Calculated properties

| Formula | Space group | Case | Functional | Remark | Result |
|---|---|---|---|---|---|
| VRu3Ge2 | P4/mmm | (101) surface, 8.5 Å film | hybrid DFT (HSE06) | - | electronic density of states near the Fermi level (within about 0.2 eV) 0.390 states/eV per atom; spin polarization near E_F 10.03 %; highest spin moment of any atom 0.789 μ_B |
| Tl4PbTe3 | I4/mcm | Br dopant on a Te site (Br_Te) (8-fold site), substitution level 1/12 | r2SCAN+rVV10 | doubtful: it includes the strain energy of another functional's geometry | energy of substitution -0.56 eV |
| TaTi3Ru4Ni4Pt4 | Immm | - | vdW-DF2 | doubtful: it includes the strain energy of another functional's geometry | formation enthalpy -0.42 eV/atom |
| Na3AsS4 | Pmn21 | - | DFT-PBEsol | - | formation enthalpy -0.72 eV/atom |
| Rb2LiCrBr6 | P-3m1 | (10-10) facet, 12.6 Å thick film | HISS | - | calculated bandgap energy 3.62 eV |
| Sc2Ni2Si | Immm | - | r2SCAN-L | - | electronic density of states near the Fermi level (within about 0.4 eV) 0.746 states/eV per atom |
| Ni4In3Bi3 | Pm | Mn dopant on a Ni site (Mn_Ni) (site 3 of 4), 25% Mn-doped | hybrid DFT (HSE06) | - | electronic density of states near the Fermi level (within about 0.4 eV) 0.383 states/eV per atom; spin polarization near E_F -3.27 %; total magnetization of the cell 5.269 μ_B; highest spin moment of any atom 4.308 μ_B |
| Ru5Si3 | Pbam | Fe dopant on a Ru site (Fe_Ru) (next to 7 Ru and 6 Si), substitution level 1/20 | DFT (r2SCAN) | - | energy of substitution 0.24 eV |
| RuPt8 | I4/mmm | - | optB86b-vdW | - | electronic density of states near the Fermi level (within about 0.4 eV) 1.536 states/eV per atom |
| MnFeNi2 | P4/mmm | Co substituting for Ni, 1 in 16 | DFT-PBEsol | - | electronic density of states near the Fermi level (within about 0.4 eV) 1.067 states/eV per atom; total magnetization of the cell 0.000 μ_B; highest spin moment of any atom 2.774 μ_B |
| ZrIrPtZn | I-4m2 | Hf dopant on a Zr site (Hf_Zr), substitution level 1/8 | DFT (r2SCAN) | - | electronic density of states near the Fermi level (within about 0.4 eV) 0.290 states/eV per atom |
| LaOsGe3 | I4mm | - | DFT (r2SCAN) | - | length of lattice vector a 4.452 Å; c 10.18 Å; ρ 9.007 g cm⁻³; mean nearest-neighbor separation 2.575 Å; minimum atomic pair distance r_min 2.369 Å |
| AgBC4N4 | P-43m | Al dopant on a B site (Al_B), substitution level 1/4 | MACE-MPA-0 (machine-learned potential) | - | energy of substitution 0.94 eV |
| Hf4TiSSe9 | - | sheet | DFT (LDA) | - | IP 5.78 eV |
| InGa2As2Sb | Imm2 | (100) facet, 8.4 Å thick film | hybrid DFT (HSE06) | doubtful: it includes the strain energy of another functional's geometry | surface formation energy 0.49 J m-2 |
| NbVC | C2/m | (010) facet, 6.0 Å thick film | DFT-PBEsol | - | surface formation energy 3.30 J m-2 |
| Al5PSb3As | Cm | - | DFT-PBEsol | - | bulk elastic modulus 62 GPa |
| CoNiCu2 | P-6m2 | - | SevenNet-l3i5 (machine-learned potential) | - | formation enthalpy 0.08 eV/atom |
| Y3Pt2AgIn3 | P-62m | - | DFT (r2SCAN) | - | formation enthalpy -0.95 eV/atom |
| ordered Hf0.75Ti0.25Ir3 | P4/mmm | neutral Hf vacancy (V_Hf) (site 2 of 2), 32-site supercell, all Δμ = 0 relative to the elemental phases | DFT (r2SCAN) | - | formation enthalpy 6.24 eV |
| TiAl3 | I4/mmm | - | rev-vdW-DF2 | - | electronic density of states near the Fermi level (within about 0.4 eV) 0.390 states/eV per atom |
| Pb2CdSeTe2 | C2/m | (110) facet, 12.5 Å thick film | hybrid DFT (HSE06) | - | mean nearest-neighbor separation 2.825 Å; film thickness (nucleus to nucleus) 11.36 Å; minimum atomic pair distance r_min 2.687 Å |
| Cs2GeSe4 | C2/m | Ba dopant on a Cs site (Ba_Cs) (site 2 of 2), substitution level 1/12 | DFT-PBEsol | - | energy of substitution -0.79 eV |
| Y3Cu4Zn2 | C2/m | (110) facet, 15.5 Å thick film | DFT-PBEsol | - | electronic density of states near the Fermi level (within about 0.2 eV) 0.781 states/eV per atom |
| NbCo2Al3 | P4/mmm | Cd dopant on an Al site (Cd_Al) (8-fold site), substitution level 1/12 | PET-OMAD-S (machine-learned potential) | - | energy of substitution 2.35 eV |
| L12 Pt3Sn | Pm-3m | W substituting for Sn, 1 in 8 | DFT (r2SCAN) | doubtful | energy of substitution 1.15 eV |
| Zn2PAt | I-42d | - | DFT-PBEsol | - | elastic stiffness constant C13 38.93 GPa; elastic stiffness constant C33 68.79 GPa; elastic stiffness constant C44 26.46 GPa; ν (Hill average) 0.316; polycrystalline longitudinal elastic wave velocity v_l 3.476 km s⁻¹; transverse acoustic velocity v_T in polycrystalline form 1.803 km s⁻¹ |
| Pt5PdCu6 | P2/m | (001) facet, 13.0 Å thick film | r2SCAN+D3(BJ)-ATM | - | surface formation energy 1.82 J m-2 |
| CoSeBr | C2/m | sheet, 3 layers | HISS | - | IP 6.68 eV |
| YCo2Ga2 | I4/mmm | (100) surface, 8.0 Å film | DFT (r2SCAN) | - | surface formation energy 1.92 J m-2 |
| InGaWO6 | P-421m | (100) surface, 4.7 Å film | r2SCAN+rVV10 | - | surface formation energy 1.26 J m-2 |
| MgHfAl2 | P4/mmm | Ag dopant on a Mg site (Ag_Mg), substitution level 1/8 | DFT-PBEsol | doubtful | energy of substitution -0.35 eV |